Simulation summary

rhombohedral magnesium copper antimonide (MgCu9Sb2) (space group R-3m) by DFT (r2SCAN) → ε1 at 633 nm -17, imaginary part of the dielectric constant at a wavelength of 633 nm 19